Simulation summary

Crystal & Space group & Case & Method & Atomic volume [Å^3/atom] \\
\hline
monoclinic Bi2 Li6 O7 & #14 & - & r2SCAN meta-GGA & 12 \\
hexagonal As2 Pd1 Y2 & #186 & - & r2SCAN meta-GGA & 22 \\
tetragonal Al1 Ga1 Ni1 O4 & #91 & - & r2SCAN meta-GGA & 10 \\
monoclinic Cu1 O3 Ta1 & #12 & - & r2SCAN+U & 14 \\
monoclinic C1 Hf2 N3 Ta2 & #12 & no spin & r2SCAN meta-GGA & 11 \\
tetragonal Ge1 Se4 Zn2 & #121 & - & r2SCAN+rVV10 & 24 \\
rhombohedral Co3 Mn1 Si4 & #146 & - & r2SCAN meta-GGA & 11 \\
orthorhombic Nb1 Ni4 & #74 & - & r2SCAN meta-GGA & 12 \\
orthorhombic Pd3 Sb1 & #59 & - & r2SCAN meta-GGA & 16 \\
Mg16Ti7SnO32 & C2 & - & r2SCANh & 11 \\
orthorhombic Cs2 Sr1 Te2 & #72 & no spin & r2SCAN meta-GGA & 54 \\
tetragonal Hf1 Se1 Ta1 & #129 & - & r2SCAN+D4 & 20 \\
orthorhombic B4 W1 Y1 & #55 & - & r2SCAN+rVV10 & 11 \\
orthorhombic ordered MoTe0.5Se1.5 & #64 & - & r2SCAN+D4 & 22 \\
Tl2CaSe2 & R-3m & - & r2SCAN+rVV10 & 30 \\
Pb8HfTi7O32 & Fmm2 & - & HSE06 hybrid DFT & 12 \\